Relaxed structures from a DFT study of Mo on Si's site at the C core of the basal 30° Shockley partial in SiC (P63mc)

They can include metastable forms and reference structures, such as a clean host or a free molecule. Learned potentials proposed many of the starting structures, and made any amorphous part.

The defect in the dipole's cell (C448MoSi447, net moment 2 μB), relaxed in r2SCAN:
896
Lattice="19.1785 -20.1684 -0.681 18.2296 20.1684 0.7312 0 0 12.3107" pbc="T T T"
Si 11.878 0.268 0.046
Si 20.818 -2.199 0.133
C 15.399 -0.33 0.087
C 17.268 -17.957 0.193
Si 20.833 -17.331 0.199
C 20.897 -5.352 0.242
Si 19.105 -4.728 0.229
C 19.053 -2.834 0.158
C 24.431 -2.799 0.185
Si 15.493 -2.219 0.192
Si 26.208 -2.136 0.197
C 15.552 -15.435 0.286
C 20.886 -15.44 0.251
Si 19.113 -14.808 0.262
C 19.141 -12.912 0.292
C 24.503 -12.918 0.317
Si 15.585 -12.288 0.325
Si 20.925 -12.286 0.294
C 15.593 -10.404 0.325
C 20.932 -10.395 0.304
Si 17.37 -9.772 0.303
Si 22.714 -9.76 0.325
C 17.362 -7.879 0.285
C 22.706 -7.859 0.318
Si 15.583 -7.261 0.298
Si 20.918 -7.243 0.285
C 15.563 -5.376 0.271
Si 13.783 -4.756 0.31
Si 24.473 -4.695 0.279
C 13.743 -2.863 0.274
Si 10.252 -2.318 0.334
C 13.806 -12.904 0.364
C 10.258 -10.392 0.426
C 26.289 -10.398 0.386
Si 12.037 -9.775 0.375
C 12.034 -7.893 0.355
Si 10.254 -7.287 0.416
Si 26.285 -7.209 0.393
C 10.25 -5.416 0.419
C 26.28 -5.297 0.359
Si 28.072 -9.764 0.452
C 28.067 -7.853 0.478
Si 8.48 -4.79 0.495
Si 29.894 -4.698 0.544
C 8.488 -2.913 0.535
C 31.672 -5.35 0.597
C 29.938 -2.801 0.604
Si 8.681 0.261 0.606
C 3.205 -2.859 0.668
Si 4.98 -2.248 0.678
Si 31.751 -2.191 0.69
C 31.877 -0.297 0.837
Si 3.292 0.311 0.804
Si 35.417 0.32 0.837
C 5.001 -0.385 0.897
Si 30.14 0.344 0.91
C 3.426 2.204 0.88
C 8.858 2.126 0.997
C 30.201 2.242 1.026
Si 7.068 2.826 0.963
Si 33.738 2.845 0.962
C 7.102 4.716 1.016
Si 5.306 5.349 0.971
Si 7.114 7.867 1.045
Si 28.48 2.971 1.142
Si 10.701 5.301 1.126
Si 32.017 5.374 1.07
C 10.691 7.216 1.127
C 28.491 4.827 1.163
Si 26.71 5.42 1.24
C 26.709 7.297 1.231
Si 12.474 7.855 1.207
Si 28.488 7.904 1.172
C 12.465 9.755 1.217
Si 24.926 10.397 1.226
C 24.928 12.278 1.221
Si 12.472 12.924 1.248
C 24.998 2.252 1.316
C 12.5 4.686 1.26
C 23.183 4.752 1.322
Si 16.079 5.35 1.328
Si 21.405 5.371 1.343
C 16.053 7.246 1.284
C 21.384 7.263 1.309
Si 17.829 7.875 1.304
Si 23.154 7.895 1.284
C 17.818 9.763 1.292
C 23.15 9.774 1.265
Si 14.249 10.39 1.262
Si 19.596 10.396 1.292
C 14.253 12.291 1.282
C 19.602 12.288 1.299
Si 17.826 12.912 1.308
Si 23.158 12.906 1.267
C 17.85 14.802 1.339
C 23.172 14.79 1.299
Si 16.079 15.437 1.338
Si 21.402 15.421 1.336
Si 25.073 0.353 1.437
C 14.344 2.19 1.423
C 19.708 2.215 1.428
Si 12.528 2.788 1.355
Si 17.92 2.837 1.427
Si 23.224 2.864 1.372
C 17.867 4.725 1.359
C 16.129 17.333 1.4
Si 17.918 17.961 1.417
C 23.342 -0.297 1.526
Si 19.808 0.32 1.535
C 17.998 19.857 1.495
C 18.061 -0.322 1.575
Si 14.456 0.299 1.6
C 19.927 -17.958 1.723
Si 18.164 -17.327 1.741
C 16.395 -2.846 1.731
C 21.73 -2.822 1.695
Si 18.151 -2.21 1.686
Si 23.501 -2.181 1.689
C 12.667 -0.351 1.694
C 18.214 -15.438 1.795
Si 16.446 -14.805 1.825
Si 21.793 -14.814 1.8
C 21.819 -12.914 1.83
Si 18.252 -12.289 1.836
C 18.26 -10.401 1.841
Si 20.039 -9.766 1.84
C 14.695 -7.881 1.846
C 20.031 -7.871 1.825
Si 18.248 -7.252 1.817
C 18.226 -5.364 1.78
C 23.581 -5.333 1.82
Si 16.442 -4.739 1.792
Si 21.782 -4.717 1.776
C 27.206 -2.72 1.816
Si 12.83 -2.234 1.806
C 16.471 -12.912 1.855
Si 12.924 -12.276 1.914
Si 23.607 -12.29 1.854
C 12.928 -10.398 1.906
C 23.61 -10.393 1.871
Si 14.703 -9.772 1.867
Si 25.394 -9.756 1.916
C 25.388 -7.845 1.921
Si 12.914 -7.267 1.882
Si 23.597 -7.228 1.862
C 12.895 -5.38 1.865
Si 11.115 -4.759 1.941
Si 27.19 -4.653 1.904
C 11.069 -2.832 1.948
Si 9.365 -9.777 1.974
C 9.363 -7.902 1.96
Si 7.59 -7.282 2.021
Si 28.965 -7.222 2.035
C 7.6 -5.408 2.043
C 28.975 -5.316 2.051
Si 5.841 -4.762 2.108
Si 7.665 -2.263 2.115
Si 29.05 -2.159 2.144
Si 32.579 -4.722 2.16
C 5.882 -2.876 2.172
C 32.629 -2.825 2.227
Si 2.337 -2.212 2.219
C 7.828 -0.368 2.198
Si 34.428 -2.201 2.266
C 2.388 -0.316 2.312
Si 0.648 0.32 2.324
Si 6.028 0.291 2.316
Si 27.634 0.55 2.347
C 34.517 -0.306 2.365
Si 32.759 0.329 2.402
Si 4.347 2.821 2.436
C 29.272 -0.293 2.455
C 6.132 2.182 2.457
C 32.844 2.219 2.496
C 4.397 4.716 2.491
Si 9.789 2.734 2.626
Si 31.091 2.861 2.566
C 9.796 4.653 2.631
C 31.125 4.75 2.615
Si 8.008 5.327 2.571
C 8.012 7.235 2.592
C 27.62 2.369 2.705
Si 29.37 5.418 2.694
C 29.377 7.295 2.703
Si 9.796 7.856 2.656
C 9.789 9.761 2.681
Si 11.571 10.395 2.747
Si 25.852 2.918 2.825
C 25.828 4.79 2.798
Si 13.398 5.331 2.801
Si 24.055 5.396 2.845
C 13.377 7.232 2.762
C 24.044 7.28 2.82
Si 15.155 7.866 2.811
Si 20.494 7.882 2.846
Si 25.818 7.902 2.776
C 15.144 9.759 2.807
C 20.486 9.768 2.829
C 25.816 9.775 2.757
Si 16.925 10.393 2.829
Si 22.262 10.399 2.808
C 11.569 12.302 2.773
C 16.931 12.289 2.842
C 22.266 12.287 2.809
Si 15.152 12.915 2.83
Si 20.493 12.91 2.839
C 11.612 2.138 2.898
C 22.357 2.229 2.93
C 15.193 4.714 2.868
C 20.528 4.735 2.893
Si 18.747 5.36 2.89
C 18.722 7.254 2.85
C 15.176 14.807 2.862
C 20.512 14.795 2.87
Si 18.745 15.432 2.888
C 18.787 17.326 2.947
C 26.054 -0.247 2.99
Si 22.447 0.335 3.046
C 17.04 2.206 2.975
Si 15.242 2.824 2.95
Si 20.578 2.847 2.952
C 15.407 -0.334 3.131
C 20.7 -0.311 3.093
Si 17.152 0.31 3.088
C 19.051 -2.834 3.239
Si 20.815 -2.199 3.213
C 17.267 -17.956 3.27
Si 20.835 -17.333 3.274
C 20.889 -15.442 3.329
Si 19.114 -14.809 3.339
C 15.564 -5.376 3.345
C 20.896 -5.353 3.322
Si 19.105 -4.729 3.308
C 13.745 -2.867 3.331
C 24.448 -2.786 3.262
Si 15.494 -2.223 3.257
Si 26.236 -2.117 3.281
Si 11.796 0.256 3.294
C 15.552 -15.434 3.363
C 13.807 -12.904 3.442
C 19.141 -12.913 3.369
C 24.501 -12.92 3.394
Si 15.585 -12.288 3.401
Si 20.926 -12.289 3.37
C 15.593 -10.404 3.4
C 20.932 -10.397 3.381
Si 17.37 -9.772 3.38
Si 22.714 -9.761 3.403
C 12.034 -7.894 3.433
C 17.363 -7.879 3.361
C 22.705 -7.861 3.397
Si 15.583 -7.261 3.376
Si 20.918 -7.243 3.363
C 26.282 -5.297 3.435
Si 13.784 -4.758 3.382
Si 24.479 -4.688 3.356
C 10.257 -10.391 3.504
C 26.288 -10.398 3.465
Si 12.037 -9.775 3.451
Si 28.071 -9.764 3.53
Si 10.254 -7.289 3.484
Si 26.285 -7.209 3.47
C 10.249 -5.418 3.49
C 28.067 -7.853 3.555
Si 8.477 -4.794 3.582
Si 29.892 -4.699 3.626
C 8.477 -2.92 3.643
Si 10.231 -2.317 3.594
C 31.671 -5.35 3.675
C 3.218 -2.847 3.735
C 29.934 -2.803 3.694
Si 5 -2.225 3.72
Si 31.745 -2.187 3.774
C 5.079 -0.328 3.812
Si 3.323 0.31 3.84
Si 8.6 0.264 3.842
C 31.856 -0.293 3.932
Si 35.413 0.321 3.918
Si 30.1 0.353 4.005
C 3.428 2.201 3.953
Si 7.041 2.809 4.033
Si 33.738 2.847 4.04
Si 5.302 5.346 4.047
C 8.818 2.141 4.089
C 30.204 2.241 4.11
C 7.087 4.702 4.082
Si 32.018 5.375 4.147
Si 7.113 7.867 4.123
C 10.223 -0.507 4.157
Si 28.474 2.928 4.229
C 28.486 4.803 4.245
Si 10.704 5.301 4.2
C 10.693 7.216 4.203
C 12.507 4.69 4.332
Si 26.712 5.414 4.319
C 26.71 7.294 4.309
Si 12.475 7.855 4.285
Si 28.488 7.906 4.25
C 12.466 9.755 4.295
C 23.15 9.774 4.342
Si 14.249 10.39 4.34
Si 24.927 10.397 4.304
C 24.929 12.278 4.298
Si 12.472 12.924 4.326
Si 23.157 12.903 4.344
C 24.998 2.261 4.39
Si 12.542 2.798 4.426
Si 23.225 2.865 4.447
C 17.866 4.724 4.437
C 23.182 4.753 4.399
Si 16.078 5.348 4.406
Si 21.405 5.372 4.42
C 16.053 7.245 4.362
C 21.384 7.263 4.387
Si 17.828 7.874 4.382
Si 23.154 7.895 4.361
C 17.818 9.763 4.37
Si 19.596 10.396 4.37
C 14.252 12.291 4.36
C 19.601 12.288 4.377
Si 17.826 12.912 4.386
C 17.849 14.802 4.417
C 23.172 14.784 4.372
Si 16.078 15.437 4.416
Si 21.408 15.427 4.41
Si 25.113 0.37 4.498
C 14.361 2.192 4.495
C 19.705 2.215 4.507
Si 17.917 2.835 4.505
C 16.127 17.332 4.478
Si 17.915 17.962 4.495
C 23.363 -0.288 4.587
Si 19.798 0.32 4.614
C 17.989 19.858 4.579
C 12.851 -0.366 4.749
C 18.043 -0.32 4.655
Si 14.54 0.298 4.662
C 19.932 -17.961 4.8
Si 18.166 -17.33 4.818
C 16.384 -2.843 4.81
C 21.734 -2.819 4.77
Si 18.144 -2.209 4.764
Si 23.506 -2.173 4.762
C 18.216 -15.44 4.873
Si 16.446 -14.805 4.903
Si 21.791 -14.811 4.878
C 16.471 -12.912 4.933
C 21.818 -12.913 4.908
Si 18.252 -12.29 4.913
Si 23.607 -12.292 4.932
C 18.26 -10.402 4.918
C 23.61 -10.394 4.949
Si 14.708 -9.777 4.944
Si 20.039 -9.768 4.917
C 14.706 -7.894 4.924
C 20.03 -7.871 4.903
Si 18.246 -7.252 4.894
Si 23.598 -7.228 4.938
C 12.929 -5.42 4.943
C 18.223 -5.364 4.858
C 23.582 -5.333 4.894
Si 16.437 -4.738 4.87
Si 21.784 -4.715 4.852
C 27.197 -2.73 4.897
Si 12.876 -2.261 4.879
Si 12.925 -12.275 4.991
C 12.929 -10.397 4.984
Si 25.394 -9.755 4.993
C 9.366 -7.893 5.039
C 25.388 -7.844 4.999
Si 12.931 -7.287 4.96
Si 11.156 -4.839 5.015
Si 27.188 -4.656 4.982
C 11.17 -3.009 5.017
Si 9.366 -9.773 5.052
Si 7.588 -7.282 5.099
Si 28.965 -7.223 5.113
C 7.59 -5.41 5.122
C 28.972 -5.32 5.13
Si 5.828 -4.763 5.179
Si 32.581 -4.724 5.236
C 5.845 -2.878 5.237
Si 7.603 -2.254 5.194
Si 29.021 -2.147 5.223
C 32.633 -2.828 5.303
Si 2.35 -2.212 5.291
Si 34.428 -2.201 5.342
C 7.617 -0.358 5.291
C 2.429 -0.316 5.37
C 34.518 -0.307 5.441
Si 0.667 0.316 5.394
Si 5.931 0.304 5.364
C 29.16 -0.262 5.516
Si 32.768 0.331 5.471
C 6.105 2.191 5.532
Si 4.335 2.831 5.515
C 32.846 2.221 5.574
Si 31.095 2.864 5.641
C 4.39 4.721 5.569
Si 8.006 5.315 5.641
Si 9.805 2.743 5.689
C 9.801 4.657 5.705
C 31.126 4.752 5.692
C 8.01 7.227 5.666
Si 9.795 7.853 5.733
C 27.591 2.373 5.779
Si 29.372 5.42 5.764
C 13.376 7.23 5.84
C 29.378 7.296 5.777
C 9.788 9.758 5.759
C 25.817 9.777 5.835
Si 11.57 10.394 5.824
C 10.249 -0.516 5.895
Si 25.837 2.928 5.9
C 15.192 4.713 5.949
C 25.822 4.797 5.877
Si 13.397 5.327 5.881
Si 24.051 5.399 5.922
C 18.722 7.254 5.928
C 24.042 7.283 5.898
Si 15.155 7.865 5.889
Si 20.494 7.882 5.923
Si 25.818 7.902 5.853
C 15.144 9.758 5.885
C 20.486 9.767 5.907
Si 16.925 10.392 5.906
Si 22.262 10.398 5.886
C 11.569 12.301 5.85
C 16.93 12.289 5.919
C 22.266 12.286 5.886
Si 15.152 12.914 5.908
Si 20.494 12.911 5.915
C 15.176 14.806 5.939
C 20.515 14.799 5.945
C 25.947 -0.284 6.047
C 11.642 2.155 5.956
C 22.361 2.229 6.007
Si 15.239 2.823 6.031
Si 20.58 2.846 6.03
C 20.529 4.735 5.971
Si 18.747 5.36 5.967
Si 18.747 15.434 5.964
C 18.794 17.329 6.022
Si 22.458 0.335 6.114
Si 27.589 0.554 6.142
C 17.038 2.206 6.057
C 15.398 -0.33 6.241
C 20.708 -0.311 6.166
Si 11.873 0.266 6.2
Si 17.148 0.311 6.186
C 17.267 -17.957 6.348
C 19.053 -2.834 6.314
C 24.431 -2.799 6.341
Si 15.493 -2.219 6.348
Si 20.818 -2.199 6.288
Si 20.836 -17.334 6.354
C 15.552 -15.434 6.442
C 20.889 -15.443 6.407
Si 19.114 -14.81 6.417
C 19.142 -12.914 6.447
Si 20.926 -12.29 6.449
C 17.362 -7.879 6.44
Si 20.918 -7.243 6.44
C 15.563 -5.376 6.426
C 20.897 -5.352 6.398
Si 19.106 -4.729 6.384
Si 24.473 -4.695 6.434
C 13.744 -2.863 6.429
Si 26.208 -2.136 6.352
C 13.806 -12.904 6.52
C 24.503 -12.925 6.472
Si 15.585 -12.288 6.481
C 15.593 -10.404 6.481
C 20.933 -10.397 6.459
C 26.288 -10.398 6.541
Si 12.037 -9.776 6.531
Si 17.369 -9.772 6.458
Si 22.714 -9.761 6.48
C 12.034 -7.894 6.511
C 22.706 -7.859 6.474
Si 15.583 -7.261 6.454
Si 26.284 -7.209 6.548
C 26.28 -5.297 6.515
Si 13.783 -4.756 6.465
Si 10.252 -2.32 6.488
C 10.258 -10.392 6.582
Si 28.071 -9.765 6.608
C 28.066 -7.853 6.633
Si 10.254 -7.288 6.571
C 10.251 -5.416 6.574
Si 8.48 -4.789 6.646
Si 29.894 -4.698 6.699
C 8.489 -2.911 6.684
Si 8.673 0.247 6.738
C 31.671 -5.35 6.752
C 3.217 -2.85 6.817
C 29.938 -2.801 6.759
Si 4.998 -2.229 6.794
Si 31.75 -2.191 6.845
C 5.069 -0.333 6.873
Si 3.32 0.307 6.928
C 31.876 -0.297 6.993
Si 35.412 0.321 6.991
C 3.427 2.199 7.034
Si 30.139 0.344 7.066
C 8.853 2.116 7.146
Si 7.056 2.79 7.1
Si 33.738 2.846 7.117
Si 5.306 5.339 7.124
C 30.201 2.243 7.181
C 7.094 4.688 7.156
Si 32.017 5.375 7.225
Si 7.113 7.866 7.197
Si 28.479 2.971 7.298
C 28.491 4.827 7.319
Si 10.703 5.301 7.279
C 10.693 7.216 7.281
Si 28.488 7.903 7.327
C 12.501 4.686 7.415
Si 26.71 5.42 7.396
C 16.053 7.246 7.44
C 26.709 7.296 7.387
Si 12.475 7.855 7.362
Si 23.154 7.894 7.439
C 12.465 9.755 7.372
C 17.818 9.763 7.447
C 23.149 9.773 7.42
Si 14.249 10.39 7.417
Si 19.596 10.396 7.446
Si 24.927 10.396 7.381
C 14.252 12.291 7.437
C 24.928 12.276 7.376
Si 12.472 12.924 7.404
Si 23.157 12.901 7.421
C 23.171 14.782 7.45
C 24.998 2.252 7.471
Si 12.53 2.788 7.509
Si 23.224 2.864 7.527
C 17.867 4.725 7.514
C 23.183 4.752 7.477
Si 16.079 5.35 7.484
Si 21.405 5.371 7.498
C 21.384 7.263 7.465
Si 17.829 7.875 7.46
C 19.601 12.288 7.453
Si 17.826 12.912 7.462
C 17.849 14.802 7.492
Si 16.078 15.437 7.493
Si 21.408 15.425 7.489
Si 25.073 0.353 7.593
C 14.345 2.19 7.577
C 19.708 2.215 7.583
Si 17.92 2.837 7.582
C 16.126 17.332 7.554
Si 17.915 17.962 7.57
C 17.988 19.857 7.647
C 18.061 -0.322 7.73
C 23.342 -0.297 7.682
Si 19.808 0.32 7.69
Si 18.151 -2.21 7.841
Si 23.501 -2.181 7.845
C 12.669 -0.352 7.846
Si 14.457 0.298 7.754
C 19.93 -17.96 7.878
Si 18.166 -17.329 7.896
C 18.215 -15.439 7.95
C 18.226 -5.364 7.935
Si 16.442 -4.739 7.947
Si 21.782 -4.717 7.931
C 16.395 -2.846 7.886
C 21.73 -2.822 7.85
Si 16.446 -14.805 7.98
Si 21.795 -14.816 7.955
C 16.471 -12.913 8.01
C 21.82 -12.916 7.986
Si 18.252 -12.29 7.991
Si 23.607 -12.291 8.008
C 18.26 -10.402 7.996
C 23.61 -10.393 8.025
Si 14.703 -9.772 8.022
Si 20.039 -9.767 7.994
C 14.695 -7.881 8.002
C 20.031 -7.871 7.98
Si 12.914 -7.267 8.038
Si 18.248 -7.252 7.972
Si 23.597 -7.228 8.017
C 12.895 -5.38 8.021
C 23.581 -5.333 7.975
C 27.206 -2.72 7.972
Si 12.831 -2.235 7.96
Si 12.924 -12.276 8.069
C 12.928 -10.398 8.061
Si 9.365 -9.777 8.129
Si 25.394 -9.756 8.07
C 9.364 -7.902 8.115
C 25.387 -7.845 8.076
Si 11.115 -4.76 8.096
Si 27.19 -4.653 8.059
C 11.07 -2.834 8.101
Si 7.591 -7.283 8.174
Si 28.965 -7.222 8.19
C 7.6 -5.41 8.195
C 28.975 -5.316 8.207
Si 5.84 -4.766 8.249
Si 32.579 -4.722 8.315
C 5.882 -2.882 8.297
Si 7.666 -2.267 8.264
Si 29.05 -2.159 8.3
C 7.831 -0.372 8.335
C 32.629 -2.825 8.383
Si 2.336 -2.216 8.364
Si 34.428 -2.202 8.421
C 2.389 -0.32 8.431
Si 6.027 0.278 8.385
C 34.517 -0.307 8.521
Si 0.65 0.318 8.464
Si 27.634 0.55 8.503
C 29.272 -0.293 8.611
Si 32.759 0.329 8.558
C 6.132 2.17 8.61
Si 4.35 2.816 8.591
C 4.398 4.712 8.647
C 32.844 2.219 8.652
Si 31.092 2.861 8.722
Si 8.007 5.323 8.714
C 8.012 7.232 8.739
Si 9.789 2.734 8.774
C 9.797 4.652 8.781
C 31.125 4.75 8.77
Si 29.37 5.418 8.85
Si 9.796 7.856 8.809
C 9.789 9.76 8.836
C 27.619 2.369 8.861
C 13.377 7.232 8.917
C 29.377 7.295 8.859
Si 25.818 7.902 8.932
C 25.816 9.775 8.913
Si 11.57 10.395 8.902
C 11.569 12.302 8.928
Si 25.852 2.918 8.98
C 15.193 4.714 9.023
C 20.528 4.735 9.049
C 25.828 4.791 8.953
Si 13.398 5.33 8.956
Si 18.747 5.36 9.046
Si 24.055 5.396 9
C 18.722 7.254 9.006
C 24.044 7.28 8.976
Si 15.155 7.866 8.967
Si 20.494 7.882 9.001
C 15.144 9.759 8.962
C 20.486 9.768 8.984
Si 16.925 10.393 8.984
Si 22.262 10.399 8.964
C 16.931 12.289 8.997
C 22.266 12.287 8.965
Si 15.152 12.915 8.986
Si 20.493 12.909 8.992
C 15.176 14.807 9.017
C 20.511 14.793 9.02
Si 18.744 15.431 9.04
C 26.054 -0.247 9.146
C 11.614 2.138 9.051
C 17.041 2.206 9.131
C 22.357 2.229 9.086
Si 15.243 2.824 9.105
Si 20.578 2.847 9.108
C 18.786 17.325 9.097
C 20.7 -0.311 9.248
Si 17.153 0.31 9.243
Si 22.446 0.335 9.202
C 15.407 -0.334 9.286
C 17.269 -17.957 9.425
Si 20.839 -17.336 9.43
C 19.051 -2.834 9.394
C 24.448 -2.786 9.417
Si 15.494 -2.223 9.413
Si 20.815 -2.199 9.369
Si 26.236 -2.117 9.436
Si 11.804 0.256 9.446
C 15.553 -15.434 9.518
C 20.89 -15.443 9.484
Si 19.114 -14.81 9.493
C 19.141 -12.914 9.524
C 24.501 -12.917 9.549
Si 20.925 -12.287 9.525
C 20.932 -10.396 9.536
Si 17.37 -9.772 9.535
C 17.363 -7.879 9.516
Si 15.583 -7.261 9.531
Si 20.918 -7.243 9.518
C 15.564 -5.376 9.501
C 20.896 -5.353 9.477
Si 13.784 -4.758 9.538
Si 19.105 -4.729 9.463
Si 24.479 -4.688 9.511
C 13.744 -2.867 9.486
C 13.807 -12.904 9.597
Si 15.586 -12.288 9.557
C 15.593 -10.404 9.555
C 26.289 -10.398 9.619
Si 12.037 -9.775 9.607
Si 22.714 -9.761 9.558
C 12.034 -7.894 9.588
C 22.705 -7.86 9.551
Si 10.254 -7.289 9.639
Si 26.285 -7.209 9.625
C 10.249 -5.419 9.644
C 26.282 -5.298 9.59
C 10.257 -10.39 9.66
Si 28.072 -9.764 9.685
C 28.067 -7.853 9.71
Si 8.477 -4.797 9.734
Si 10.233 -2.317 9.747
C 31.671 -5.35 9.83
Si 29.892 -4.699 9.782
C 8.477 -2.925 9.791
C 29.934 -2.803 9.849
Si 4.979 -2.262 9.83
C 5.009 -0.405 9.777
C 3.203 -2.866 9.885
Si 31.746 -2.187 9.93
Si 3.307 0.3 9.962
Si 8.615 0.273 9.97
C 31.857 -0.293 10.089
Si 35.419 0.32 10.071
C 3.438 2.195 10.11
Si 30.1 0.353 10.161
C 8.822 2.146 10.239
Si 7.053 2.83 10.183
Si 33.739 2.846 10.195
C 7.093 4.72 10.226
Si 5.302 5.351 10.201
C 10.234 -0.506 10.302
C 30.204 2.24 10.265
Si 32.019 5.374 10.302
Si 7.113 7.866 10.275
Si 28.474 2.928 10.384
C 28.486 4.803 10.4
Si 10.703 5.301 10.354
C 10.692 7.216 10.357
Si 12.474 7.854 10.44
Si 28.488 7.906 10.406
C 12.466 9.755 10.45
C 24.998 2.261 10.545
C 12.506 4.69 10.486
Si 26.712 5.414 10.474
C 16.052 7.245 10.518
C 21.384 7.264 10.542
C 26.71 7.294 10.464
Si 17.828 7.874 10.538
Si 23.154 7.895 10.516
C 17.818 9.763 10.525
C 23.15 9.774 10.498
Si 14.249 10.39 10.495
Si 19.596 10.396 10.525
Si 24.927 10.398 10.459
C 14.253 12.291 10.515
C 19.602 12.288 10.531
C 24.929 12.279 10.453
Si 12.472 12.924 10.482
Si 17.826 12.912 10.541
Si 23.158 12.905 10.499
C 23.172 14.79 10.525
C 14.362 2.192 10.65
Si 12.542 2.798 10.581
Si 23.225 2.865 10.602
C 17.866 4.724 10.592
C 23.182 4.753 10.554
Si 16.077 5.348 10.562
Si 21.405 5.372 10.575
C 17.85 14.802 10.572
Si 16.079 15.437 10.571
Si 21.4 15.417 10.563
C 16.129 17.332 10.632
Si 17.918 17.961 10.649
C 23.363 -0.289 10.742
Si 25.112 0.37 10.653
C 19.705 2.215 10.662
Si 17.917 2.835 10.661
C 17.998 19.857 10.729
C 18.043 -0.32 10.811
Si 14.543 0.298 10.817
Si 19.798 0.32 10.77
C 21.734 -2.819 10.925
Si 18.144 -2.209 10.919
Si 23.506 -2.173 10.917
C 12.855 -0.366 10.905
C 19.935 -17.963 10.955
Si 18.168 -17.331 10.973
C 18.216 -15.44 11.028
Si 21.786 -14.801 11.034
Si 18.246 -7.252 11.05
C 18.222 -5.364 11.014
C 23.583 -5.333 11.049
Si 16.437 -4.738 11.026
Si 21.784 -4.716 11.007
C 16.384 -2.843 10.965
Si 12.876 -2.261 11.035
Si 16.447 -14.806 11.058
C 16.471 -12.912 11.088
C 21.814 -12.906 11.064
Si 12.925 -12.275 11.146
Si 18.252 -12.29 11.068
Si 23.606 -12.289 11.087
C 12.929 -10.397 11.139
C 18.26 -10.401 11.073
C 23.61 -10.392 11.104
Si 14.708 -9.777 11.1
Si 20.038 -9.767 11.072
Si 25.394 -9.756 11.148
C 14.706 -7.894 11.079
C 20.03 -7.871 11.058
Si 12.931 -7.287 11.115
Si 23.598 -7.228 11.093
C 12.929 -5.419 11.098
Si 27.188 -4.656 11.138
C 27.197 -2.73 11.053
Si 9.366 -9.772 11.207
C 9.364 -7.891 11.194
C 25.388 -7.844 11.154
Si 11.155 -4.839 11.17
C 11.169 -3.009 11.172
Si 7.587 -7.279 11.254
Si 28.965 -7.223 11.268
C 7.587 -5.404 11.278
C 28.972 -5.32 11.285
Si 5.824 -4.755 11.336
Si 7.612 -2.269 11.346
Si 32.581 -4.723 11.392
C 5.832 -2.85 11.391
Si 2.353 -2.218 11.446
Si 29.021 -2.147 11.378
C 7.69 -0.387 11.435
C 32.634 -2.828 11.458
Si 34.431 -2.202 11.498
C 2.441 -0.321 11.523
Si 0.673 0.314 11.548
Mo 5.84 0.292 11.506
C 34.524 -0.307 11.596
Si 32.771 0.331 11.626
C 29.16 -0.262 11.671
C 32.848 2.221 11.729
C 6.133 2.326 11.713
Si 4.338 2.854 11.677
C 4.381 4.743 11.726
Si 9.807 2.746 11.845
Si 31.096 2.863 11.796
C 31.127 4.752 11.847
Si 8.007 5.322 11.797
C 8.011 7.232 11.821
C 27.591 2.373 11.934
C 9.8 4.658 11.86
Si 29.372 5.42 11.919
C 29.378 7.296 11.933
Si 9.795 7.854 11.888
C 9.788 9.759 11.914
C 25.822 4.797 12.033
Si 13.395 5.327 12.037
C 13.375 7.23 11.996
Si 15.154 7.865 12.045
Si 25.818 7.903 12.009
C 15.144 9.758 12.04
C 25.816 9.778 11.99
Si 11.57 10.395 11.979
Si 22.263 10.4 12.041
C 11.569 12.302 12.006
C 22.268 12.289 12.042
C 10.257 -0.515 12.054
C 11.644 2.157 12.111
Si 25.837 2.928 12.055
C 15.191 4.713 12.104
C 20.529 4.735 12.126
Si 18.747 5.36 12.123
Si 24.051 5.399 12.078
C 18.722 7.254 12.083
C 24.042 7.283 12.053
Si 20.494 7.883 12.079
C 20.486 9.768 12.062
Si 16.925 10.392 12.062
C 16.931 12.289 12.075
Si 15.152 12.914 12.063
Si 20.493 12.909 12.071
C 15.177 14.806 12.095
C 20.514 14.793 12.102
Si 18.747 15.432 12.12
C 25.947 -0.284 12.202
C 17.038 2.206 12.213
C 22.361 2.229 12.163
Si 15.239 2.823 12.186
Si 20.58 2.846 12.185
C 18.794 17.328 12.178
C 20.708 -0.311 12.321
Si 17.148 0.311 12.342
Si 22.458 0.335 12.269
Si 27.589 0.554 12.297
